Relaxed structures from a DFT study of interstitial Zn at the P core of the 30° Shockley partial in AlP (F-43m)

They can include metastable forms and reference structures, such as a clean host or a free molecule. Learned potentials proposed many of the starting structures, and made any amorphous part.

The defect in the dipole's cell (Al288P288Zn), relaxed in r2SCAN:
577
Lattice="20.7067 -18.9869 0.9243 19.6401 18.9869 -0.847 0 0 15.4947" pbc="T T T"
P 12.075 9.085 -0.372
Al 14.333 9.869 -0.252
Al 27.752 9.909 -0.3
P 16.603 5.916 -0.205
P 23.33 5.921 -0.172
Al 18.848 6.704 -0.17
Al 25.559 6.716 -0.224
P 18.823 9.075 -0.182
P 25.531 9.087 -0.225
Al 21.065 9.866 -0.175
P 14.349 12.242 -0.223
Al 23.308 13.03 -0.167
Al 23.397 3.551 -0.119
P 21.07 12.238 -0.138
Al 16.602 13.028 -0.148
P 16.657 15.399 -0.058
P 23.346 15.404 -0.09
Al 14.559 0.384 0.025
Al 18.908 16.2 -0.035
P 12.338 -0.405 0.083
Al 25.949 -2.755 0.211
Al 12.478 -2.769 0.255
P 30.562 -3.47 0.358
Al 10.313 -5.887 0.456
Al 30.546 -5.86 0.451
P 10.255 -3.511 0.46
P 8.101 -6.718 0.581
Al 5.947 -2.798 0.689
Al 32.832 -2.72 0.794
P 6.103 -0.413 0.798
Al 3.888 0.376 0.913
P 39.78 -0.411 1.042
Al 37.569 0.394 1.098
P 32.998 -0.367 1.183
P 4.076 2.76 1.168
Al 6.336 3.462 1.166
P 6.42 5.927 1.308
Al 33.31 3.616 1.419
Al 8.746 6.771 1.39
P 33.352 5.977 1.456
Al 10.966 9.919 1.538
P 11.018 2.69 1.597
P 31.084 2.923 1.571
P 13.215 5.898 1.634
Al 28.887 6.774 1.598
P 28.871 9.133 1.616
Al 13.268 3.511 1.72
P 26.678 5.933 1.705
Al 15.475 6.7 1.72
P 15.451 9.073 1.699
Al 24.414 9.87 1.721
P 29.003 -0.419 1.845
P 17.804 2.758 1.815
P 24.516 2.76 1.822
Al 20.039 3.545 1.829
Al 26.736 3.559 1.758
P 19.973 5.916 1.773
Al 22.209 6.707 1.764
P 22.18 9.077 1.758
Al 17.702 9.863 1.753
P 17.714 12.236 1.79
P 24.409 12.239 1.76
Al 19.958 13.028 1.807
Al 17.935 0.388 1.946
Al 24.651 0.392 1.929
P 20.007 15.402 1.892
Al 22.251 16.199 1.869
P 15.716 -0.403 1.966
P 22.43 -0.406 1.957
Al 11.214 0.326 2.046
P 18.084 -16.217 2.134
Al 20.314 -15.421 2.096
P 20.332 -3.56 2.093
Al 15.832 -2.771 2.107
Al 22.564 -2.771 2.098
P 20.383 -13.046 2.169
Al 15.936 -12.235 2.225
Al 22.61 -12.244 2.171
P 15.944 -9.869 2.246
P 22.651 -9.877 2.201
Al 18.17 -9.082 2.202
Al 24.885 -9.082 2.235
P 18.155 -6.715 2.18
P 24.894 -6.718 2.21
Al 13.668 -5.93 2.249
Al 20.384 -5.926 2.164
P 13.615 -3.565 2.184
P 27.097 -3.556 2.186
Al 29.337 -2.729 2.225
Al 31.058 0.649 2.171
Al 27.137 -5.921 2.277
P 29.415 -9.865 2.371
Al 11.462 -9.074 2.356
P 11.44 -6.708 2.365
P 31.673 -6.687 2.422
Al 6.998 -5.947 2.542
Al 9.227 -2.744 2.508
Al 33.938 -5.931 2.627
P 7.012 -3.583 2.618
P 33.982 -3.562 2.715
Al 36.252 -2.782 2.81
P 2.765 -0.405 2.85
Al 7.193 0.253 2.793
Al 0.544 0.391 2.914
P 36.455 -0.415 3.013
P 9.313 -0.481 3.088
Al 34.236 0.363 3.108
P 7.514 2.719 3.236
Zn 7.539 5.082 3.247
P 34.387 2.754 3.32
Al 32.236 6.758 3.405
Al 9.896 3.353 3.52
Al 30.032 3.687 3.542
P 9.817 5.847 3.463
P 29.993 6.036 3.529
P 12.064 9.087 3.508
Al 12.148 6.717 3.555
Al 25.558 6.715 3.646
P 25.528 9.082 3.648
Al 14.333 9.871 3.626
Al 27.754 9.888 3.572
P 14.428 2.739 3.687
P 27.856 2.761 3.685
Al 16.668 3.54 3.736
P 16.602 5.912 3.67
P 23.33 5.919 3.699
Al 18.848 6.701 3.703
P 18.821 9.072 3.692
Al 21.063 9.863 3.699
P 14.34 12.246 3.653
P 21.066 12.236 3.736
Al 16.595 13.029 3.729
Al 23.303 13.028 3.711
Al 27.966 0.375 3.816
P 21.169 2.756 3.773
Al 23.394 3.549 3.751
P 16.644 15.401 3.822
P 23.336 15.404 3.793
Al 18.896 16.202 3.841
P 19.085 -0.403 3.885
P 25.745 -0.405 3.895
Al 14.626 0.366 3.919
Al 21.302 0.387 3.878
P 21.424 -16.216 4.027
Al 23.664 -15.429 4.035
P 16.977 -3.563 4.04
Al 19.199 -2.77 4.016
P 12.43 -0.43 3.998
Al 16.967 -15.425 4.083
P 23.723 -13.05 4.114
P 17.037 -13.048 4.148
Al 19.265 -12.251 4.113
P 19.289 -9.879 4.136
Al 21.519 -9.084 4.134
P 21.515 -6.717 4.11
Al 17.028 -5.93 4.114
Al 23.752 -5.93 4.135
P 23.704 -3.564 4.057
Al 12.521 -2.796 4.145
Al 25.941 -2.762 4.092
Al 25.915 -12.199 4.175
P 26.033 -9.852 4.193
Al 14.823 -9.087 4.189
P 14.804 -6.723 4.17
P 28.3 -6.693 4.24
P 30.572 -3.46 4.228
P 12.596 -9.872 4.265
Al 28.288 -9.07 4.297
Al 30.55 -5.854 4.328
Al 10.346 -5.978 4.35
P 10.326 -3.628 4.393
P 8.107 -6.74 4.457
Al 5.93 -2.784 4.582
Al 32.865 -2.748 4.657
P 6.052 -0.392 4.758
Al 3.844 0.38 4.826
Al 31.12 0.649 4.762
P 39.754 -0.406 4.911
Al 37.534 0.393 4.98
P 33.183 -0.429 5.075
P 4.056 2.762 5.056
Al 6.31 3.46 5.22
P 6.409 5.917 5.212
Al 33.332 3.621 5.279
P 33.358 5.981 5.324
Al 8.725 6.727 5.433
Al 10.956 9.91 5.433
P 11.009 2.639 5.521
P 31.125 2.903 5.456
P 13.202 5.879 5.523
Al 28.881 6.769 5.483
P 28.871 9.121 5.495
Al 13.268 3.486 5.597
Al 26.727 3.557 5.609
P 19.975 5.916 5.645
P 26.672 5.929 5.575
Al 15.466 6.69 5.593
Al 22.21 6.702 5.637
P 15.447 9.065 5.572
P 22.175 9.071 5.631
Al 17.698 9.857 5.626
Al 24.409 9.856 5.595
P 24.398 12.222 5.634
P 17.816 2.758 5.687
P 24.508 2.758 5.691
Al 20.048 3.547 5.702
P 17.709 12.229 5.661
Al 19.952 13.023 5.681
Al 22.231 16.199 5.747
P 15.795 -0.415 5.838
P 22.41 -0.409 5.836
P 29.18 -0.355 5.752
Al 17.991 0.391 5.82
Al 24.623 0.39 5.811
P 19.994 15.396 5.764
Al 11.191 0.266 5.919
P 18.071 -16.217 6.007
Al 20.304 -15.42 5.974
P 20.38 -13.044 6.045
Al 20.382 -5.927 6.04
P 20.329 -3.561 5.967
Al 15.871 -2.784 5.981
Al 22.56 -2.773 5.974
Al 15.94 -12.233 6.097
Al 22.608 -12.242 6.06
P 15.944 -9.868 6.12
P 22.651 -9.873 6.076
Al 18.17 -9.082 6.076
Al 24.886 -9.077 6.128
P 18.154 -6.715 6.054
P 24.901 -6.71 6.088
Al 13.693 -5.962 6.122
P 13.666 -3.599 6.056
P 27.12 -3.536 6.058
Al 29.366 -2.693 6.099
Al 11.481 -9.14 6.227
P 11.486 -6.797 6.234
Al 27.146 -5.907 6.156
P 29.411 -9.894 6.254
P 31.667 -6.694 6.297
Al 6.987 -5.982 6.412
Al 9.221 -2.919 6.388
Al 33.93 -5.933 6.512
P 6.981 -3.622 6.496
P 33.968 -3.563 6.611
Al 36.235 -2.775 6.692
P 2.716 -0.407 6.737
Al 0.514 0.397 6.785
Al 7.102 0.359 6.774
P 36.414 -0.405 6.912
Al 34.196 0.418 7.037
P 9.206 -0.614 7.071
P 7.511 2.715 7.101
P 34.387 2.789 7.206
Al 32.239 6.735 7.286
Al 9.821 3.435 7.38
Al 30.006 3.634 7.393
P 9.826 5.842 7.351
P 29.999 5.994 7.396
Al 12.076 6.692 7.439
P 12.069 9.077 7.383
Al 27.749 9.876 7.447
P 16.604 5.916 7.542
Al 25.557 6.703 7.523
P 25.525 9.071 7.522
Al 14.327 9.864 7.501
P 14.343 12.237 7.525
Al 27.984 0.418 7.636
P 14.443 2.744 7.559
P 27.823 2.78 7.551
Al 16.679 3.545 7.606
Al 23.399 3.548 7.628
P 23.328 5.916 7.574
Al 18.849 6.703 7.575
P 18.82 9.073 7.565
Al 21.06 9.861 7.572
P 21.06 12.231 7.61
Al 16.595 13.025 7.601
Al 23.296 13.02 7.584
P 25.765 -0.397 7.745
P 21.173 2.756 7.65
P 16.644 15.395 7.689
P 23.317 15.391 7.664
Al 18.891 16.199 7.714
P 12.517 -0.459 7.785
P 19.093 -0.404 7.78
Al 14.685 0.377 7.751
Al 21.306 0.388 7.767
P 21.412 -16.212 7.903
Al 23.655 -15.425 7.932
P 16.988 -3.567 7.928
P 23.707 -3.559 7.93
Al 19.207 -2.771 7.898
Al 16.971 -15.415 7.963
P 17.037 -13.04 8.026
P 23.741 -13.046 7.987
Al 19.264 -12.247 7.991
P 19.289 -9.875 8.012
Al 21.52 -9.083 8.013
P 21.515 -6.715 7.985
Al 17.033 -5.934 7.995
Al 23.753 -5.925 8.011
Al 12.56 -2.83 7.997
Al 25.947 -2.756 7.96
Al 25.962 -12.243 8.134
P 26.038 -9.881 8.067
Al 14.823 -9.097 8.07
P 14.811 -6.733 8.057
P 28.296 -6.701 8.115
P 30.561 -3.471 8.106
P 12.6 -9.896 8.157
Al 28.288 -9.08 8.18
Al 10.372 -6.089 8.195
Al 30.544 -5.861 8.205
P 10.403 -3.768 8.2
P 8.107 -6.758 8.327
Al 5.901 -2.789 8.457
Al 32.831 -2.719 8.542
P 5.955 -0.412 8.664
Al 3.787 0.403 8.709
P 39.752 -0.411 8.785
Al 37.549 0.396 8.842
P 33 -0.366 8.928
P 4.079 2.772 8.93
Al 6.365 3.499 9.031
P 6.431 5.891 9.087
Al 33.31 3.616 9.171
P 33.351 5.977 9.215
P 31.083 2.922 9.32
Al 8.689 6.683 9.252
Al 28.886 6.759 9.348
Al 10.948 9.902 9.299
P 9.272 -0.619 9.373
P 11.04 2.695 9.355
P 13.224 5.909 9.389
P 15.453 9.075 9.447
P 28.873 9.114 9.366
Al 13.28 3.53 9.461
Al 26.735 3.554 9.507
P 19.975 5.917 9.518
P 26.675 5.925 9.454
Al 15.474 6.702 9.468
Al 22.21 6.704 9.511
P 22.178 9.073 9.504
Al 17.701 9.862 9.501
Al 24.413 9.861 9.467
P 17.708 12.234 9.538
P 24.408 12.229 9.502
P 29.003 -0.419 9.594
P 17.813 2.76 9.562
P 24.515 2.758 9.571
Al 20.045 3.547 9.576
Al 19.95 13.024 9.556
P 19.987 15.396 9.64
Al 22.223 16.198 9.619
P 15.766 -0.407 9.723
P 22.43 -0.406 9.715
Al 11.388 0.343 9.677
Al 17.971 0.392 9.702
Al 24.651 0.39 9.681
P 20.333 -3.559 9.849
P 18.073 -16.216 9.883
Al 20.301 -15.415 9.851
P 20.384 -13.042 9.917
Al 22.617 -12.247 9.935
P 22.653 -9.877 9.949
P 18.155 -6.715 9.937
Al 20.384 -5.926 9.918
P 13.663 -3.591 9.942
P 27.096 -3.557 9.934
Al 15.868 -2.777 9.859
Al 22.565 -2.771 9.851
Al 31.06 0.648 9.919
Al 15.934 -12.236 9.978
P 15.942 -9.869 10.003
Al 18.169 -9.082 9.955
Al 24.893 -9.091 10.001
P 24.894 -6.723 9.96
Al 13.689 -5.957 10
Al 27.137 -5.922 10.029
Al 29.336 -2.729 9.973
P 29.413 -9.915 10.125
Al 11.482 -9.14 10.116
P 11.484 -6.795 10.131
Al 9.26 -2.917 10.076
P 31.669 -6.698 10.17
Al 6.998 -5.967 10.281
P 7.012 -3.604 10.347
Al 33.931 -5.936 10.377
P 33.977 -3.566 10.463
Al 7.311 0.296 10.543
Al 36.246 -2.783 10.56
P 2.673 -0.409 10.612
Al 0.484 0.402 10.669
P 36.45 -0.416 10.764
Al 34.233 0.363 10.859
P 7.563 2.673 10.935
P 34.384 2.753 11.073
Al 9.842 3.441 11.237
P 9.829 5.848 11.197
Al 32.236 6.76 11.172
Al 30.032 3.687 11.293
P 29.993 6.036 11.283
Al 12.074 6.693 11.3
P 12.072 9.08 11.252
Al 27.755 9.886 11.316
P 14.433 2.755 11.43
P 27.856 2.762 11.435
P 16.609 5.918 11.415
P 23.329 5.919 11.447
Al 25.558 6.714 11.394
P 18.824 9.074 11.438
P 25.529 9.081 11.394
Al 14.326 9.871 11.372
Al 21.064 9.864 11.445
P 14.341 12.246 11.4
P 21.167 2.756 11.524
Al 16.672 3.546 11.48
Al 23.392 3.549 11.5
Al 18.852 6.703 11.45
P 21.067 12.234 11.481
Al 16.593 13.03 11.477
Al 23.303 13.027 11.452
P 23.338 15.398 11.523
P 25.745 -0.404 11.646
Al 14.618 0.385 11.628
Al 21.298 0.388 11.637
Al 27.966 0.376 11.566
P 16.641 15.401 11.572
Al 18.891 16.201 11.593
P 12.422 -0.424 11.676
P 19.078 -0.401 11.657
P 21.414 -16.21 11.776
Al 16.962 -15.424 11.834
Al 23.663 -15.418 11.79
P 16.977 -3.558 11.81
P 23.704 -3.565 11.807
Al 19.199 -2.768 11.775
Al 25.941 -2.762 11.84
P 17.038 -13.047 11.9
P 23.748 -13.043 11.864
Al 19.266 -12.251 11.864
Al 25.998 -12.268 11.931
P 19.29 -9.879 11.888
P 26.039 -9.889 11.941
Al 14.821 -9.082 11.95
Al 21.522 -9.087 11.884
P 14.803 -6.718 11.942
P 21.516 -6.719 11.861
Al 17.027 -5.926 11.873
Al 23.753 -5.931 11.884
Al 12.522 -2.795 11.858
Al 28.287 -9.085 12.036
P 28.3 -6.701 11.986
P 10.337 -3.638 12.033
P 30.572 -3.462 11.975
P 12.596 -9.869 12.052
Al 10.351 -5.986 12.053
Al 30.547 -5.858 12.074
P 8.111 -6.744 12.196
Al 5.928 -2.772 12.314
Al 32.864 -2.75 12.406
P 6.013 -0.397 12.427
Al 3.83 0.396 12.523
Al 31.122 0.649 12.512
P 39.738 -0.408 12.679
Al 37.524 0.392 12.738
P 33.184 -0.431 12.826
P 4.097 2.767 12.783
Al 6.387 3.485 12.848
P 6.44 5.884 12.936
Al 33.332 3.623 13.034
P 33.36 5.982 13.084
Al 8.694 6.685 13.088
P 11.036 2.709 13.228
P 31.125 2.903 13.207
Al 28.882 6.782 13.233
P 28.869 9.139 13.247
Al 10.95 9.904 13.162
P 9.129 -0.537 13.3
Al 13.271 3.533 13.336
P 13.227 5.913 13.256
P 26.674 5.936 13.325
Al 15.476 6.705 13.337
P 15.457 9.078 13.317
Al 24.413 9.864 13.341
P 17.806 2.76 13.437
P 24.508 2.761 13.441
Al 26.727 3.563 13.358
P 19.974 5.916 13.394
Al 22.21 6.704 13.385
P 22.179 9.074 13.379
Al 17.705 9.865 13.373
P 17.717 12.236 13.408
P 24.406 12.231 13.375
Al 19.96 13.028 13.426
P 29.182 -0.354 13.5
Al 20.041 3.545 13.452
P 20.009 15.401 13.508
Al 22.252 16.201 13.483
P 15.714 -0.397 13.601
P 22.409 -0.408 13.589
Al 11.228 0.338 13.577
Al 17.937 0.391 13.576
Al 24.622 0.393 13.561
Al 20.301 -15.419 13.72
P 20.329 -3.56 13.722
Al 15.836 -2.766 13.734
Al 22.559 -2.772 13.724
P 18.069 -16.218 13.756
P 20.384 -13.045 13.793
Al 15.941 -12.23 13.849
Al 22.618 -12.248 13.795
P 22.656 -9.877 13.823
Al 18.171 -9.08 13.827
P 18.154 -6.714 13.809
P 24.904 -6.714 13.833
Al 20.383 -5.926 13.789
P 13.62 -3.558 13.818
P 27.121 -3.535 13.804
Al 29.366 -2.693 13.845
P 15.945 -9.865 13.876
Al 24.896 -9.085 13.858
Al 13.668 -5.925 13.876
Al 27.147 -5.906 13.895
Al 9.207 -2.763 13.95
P 29.415 -9.914 13.99
Al 11.464 -9.074 13.994
P 11.443 -6.709 14.011
P 31.668 -6.696 14.042
Al 6.994 -5.959 14.148
P 7.006 -3.605 14.21
Al 33.93 -5.934 14.258
P 33.969 -3.564 14.36
Al 36.237 -2.776 14.442
Al 7.273 0.337 14.351
P 2.748 -0.405 14.469
Al 0.538 0.394 14.534
P 36.415 -0.407 14.672
Al 34.198 0.415 14.79
P 7.549 2.705 14.797
P 34.39 2.785 14.955
P 9.841 5.853 15.047
Al 32.233 6.76 15.034
Al 9.834 3.445 15.096
Al 30.007 3.642 15.141
P 29.999 6.003 15.144
Al 12.088 6.701 15.163
P 14.423 2.755 15.305
P 27.825 2.784 15.298
Al 27.986 0.421 15.382
P 21.169 2.757 15.399
Al 16.666 3.543 15.357
P 19.068 -0.402 15.523
P 25.769 -0.396 15.491
Al 21.289 0.388 15.512
P 21.426 -16.214 15.643
Al 23.672 -15.431 15.636
Al 19.19 -2.769 15.644
Al 16.974 -15.418 15.712
P 23.743 -13.052 15.738
Al 19.267 -12.248 15.735
Al 25.964 -12.242 15.711
P 21.519 -6.716 15.731
Al 17.021 -5.926 15.741
P 16.966 -3.558 15.674
P 23.711 -3.559 15.676
P 17.04 -13.043 15.773
P 19.293 -9.877 15.759
P 26.039 -9.881 15.813
Al 14.817 -9.079 15.817
Al 21.523 -9.083 15.753
P 14.795 -6.714 15.804
Al 23.755 -5.925 15.752
P 12.588 -9.862 15.907
Al 28.288 -9.074 15.887
P 28.297 -6.696 15.857
